DFT results

URh3B (Pm-3m) by r2SCAN meta-GGA => modulus of the U atomic spin moment with SO coupling 1.92 μ_B, net spin moment with SOC 2.01 μB per formula unit
Ni-Pd-Au compound Ni4PdAu (F-43m) by r2SCAN meta-GGA => modulus of the Ni atomic spin moment with SO coupling 0.60 μ_B, net spin moment with SOC 2.32 μB per formula unit
rubidium actinium plutonium sulfide Rb3Ac2PuS6 (C2/m) by r2SCAN+rVV10 => modulus of the Pu atomic spin moment with SO coupling 4.60 μ_B
barium copper plutonium oxide Ba2CuPuO6 (I4/m) by r2SCAN meta-GGA => modulus of the Cu atomic spin moment with SO coupling 0.60 μ_B, modulus of the Pu atomic spin moment with SO coupling 0.19 μ_B
cesium bismuth copper bromide CsBiCuBr6 (P1) by r2SCAN+rVV10 => modulus of the Cu atomic spin moment with SO coupling 0.48 μ_B, net spin moment with SOC 0.99 μB per formula unit
Hf-Zr-Mn-Bi compound Hf3Zr3MnBi2 (P-62m) by r2SCAN meta-GGA => modulus of the Mn atomic spin moment with SO coupling 2.87 μ_B
PdSbO4 (I41md) by r2SCAN meta-GGA => modulus of the Pd atomic spin moment with SO coupling 0.65 μ_B, net spin moment with SOC 0.99 μB per formula unit
lithium cerium plutonium fluoride Li2CePuF8 (I-4) by r2SCAN+U => modulus of the Ce atomic spin moment with SO coupling 0.94 μ_B, modulus of the Pu atomic spin moment with SO coupling 4.30 μ_B, net spin moment with SOC 5.84 μB per formula unit
NiPd2Pt (P4/mmm) by r2SCAN meta-GGA => modulus of the Ni atomic spin moment with SO coupling 1.09 μ_B, modulus of the Pd atomic spin moment with SO coupling 0.32 μ_B, modulus of the Pt atomic spin moment with SO coupling 0.17 μ_B, net spin moment with SOC 1.78 μB per formula unit
Fe3IBr7 (P1) by r2SCAN+U+rVV10 => modulus of the I atomic spin moment with SO coupling 0.24 μ_B
potassium actinium uranium sulfide K2Ac2US6 (C2/m) by r2SCAN+rVV10 => modulus of the U atomic spin moment with SO coupling 1.78 μ_B, net spin moment with SOC 1.89 μB per formula unit
potassium protactinium telluride KPaTe2 (R-3m) by r2SCAN+rVV10 => modulus of the Pa atomic spin moment with SO coupling 1.38 μ_B
plutonium rhodium phosphide PuRhP (P63/mmc) by r2SCAN meta-GGA => modulus of the Pu atomic spin moment with SO coupling 4.39 μ_B
Ta-Fe-Pd compound Ta2FePd (P4/mmm) by r2SCAN meta-GGA => modulus of the Fe atomic spin moment with SO coupling 1.60 μ_B, net spin moment with SOC 1.27 μB per formula unit
cesium lead fluoride Cs3PbF6 (P21/c) by r2SCAN meta-GGA => modulus of the Pb atomic spin moment with SO coupling 0.18 μ_B
Eu2CuAuBi2 (P3m1) by r2SCAN+rVV10 => modulus of the Eu atomic spin moment with SO coupling 6.83 μ_B, net spin moment with SOC 13.98 μB per formula unit
Cm2AsS (R-3m) by r2SCAN meta-GGA => magnitude of the Cm spin magnetic moment with spin-orbit coupling 6.58 μ_B
Mn-Fe-Pt compound Mn3FePt12 (P4/mmm) by r2SCAN meta-GGA => modulus of the Mn atomic spin moment with SO coupling 4.05 μ_B, modulus of the Fe atomic spin moment with SO coupling 3.56 μ_B, net spin moment with SOC 18.06 μB per formula unit
ScAm(BO3)2 (R-3) by r2SCAN meta-GGA => modulus of the Am atomic spin moment with SO coupling 5.34 μ_B, net spin moment with SOC 5.85 μB per formula unit
TlInPaCl6 (P-31c) by r2SCAN+rVV10 => modulus of the Pa atomic spin moment with SO coupling 0.85 μ_B, net spin moment with SOC 0.93 μB per formula unit
lithium scandium uranium selenide Li3Sc3USe8 (R-3m) by r2SCAN meta-GGA => modulus of the U atomic spin moment with SO coupling 1.79 μ_B
VFeCoPt (Pmmm) by r2SCAN meta-GGA => modulus of the V atomic spin moment with SO coupling 1.84 μ_B, modulus of the Fe atomic spin moment with SO coupling 2.79 μ_B, modulus of the Co atomic spin moment with SO coupling 1.41 μ_B, net spin moment with SOC 1.89 μB per formula unit
Ti-Pd-Sn compound Ti2Pd2Sn (R-3m) by r2SCAN meta-GGA => modulus of the Ti atomic spin moment with SO coupling 0.82 μ_B, net spin moment with SOC 2.07 μB per formula unit
thallium neptunium telluride Tl9NpTe6 (I4/m) by r2SCAN+rVV10 => modulus of the Np atomic spin moment with SO coupling 3.70 μ_B, net spin moment with SOC 3.87 μB per formula unit
CoTiTeO6 (P-31c) by r2SCAN+U => modulus of the Co atomic spin moment with SO coupling 2.68 μ_B
Cs3PbCo2F9 (P-3m1) by r2SCAN+U => modulus of the Co atomic spin moment with SO coupling 2.64 μ_B
sodium strontium neptunium fluoride Na2SrNpF8 (I-4m2) by r2SCAN+U => modulus of the Np atomic spin moment with SO coupling 2.53 μ_B, net spin moment with SOC 2.88 μB per formula unit
bismuth copper oxide BiCu3O6 (Cmmm) by r2SCAN meta-GGA => modulus of the O atomic spin moment with SO coupling 0.33 μ_B, net spin moment with SOC 4.00 μB per formula unit
TlAcMnSe3 (P21/m) by r2SCAN+rVV10 => modulus of the Mn atomic spin moment with SO coupling 4.15 μ_B
Pu3AsO3 (R-3) by r2SCAN meta-GGA => modulus of the Pu atomic spin moment with SO coupling 4.11 μ_B, modulus of the As atomic spin moment with SO coupling 0.16 μ_B, net spin moment with SOC 14.56 μB per formula unit
HfMn4Al (F-43m) by r2SCAN meta-GGA => modulus of the Mn atomic spin moment with SO coupling 2.66 μ_B
Ta-Co-Zn compound TaCo4Zn (F-43m) by r2SCAN meta-GGA => modulus of the Ta atomic spin moment with SO coupling 0.41 μ_B, modulus of the Co atomic spin moment with SO coupling 1.55 μ_B, net spin moment with SOC 5.25 μB per formula unit